DFT results

diamond cubic Si (Fd3̄m, #227), complex of the H interstitial and Au at a substitutional site, charge -1, C1 but nearly Cs symmetry / DFT (r2SCAN) / bond length r(H–Au) at the defect centre (64-site cell, one-point Brillouin-zone sampling): 1.621 Å / total spin moment m_spin: 1 μ_B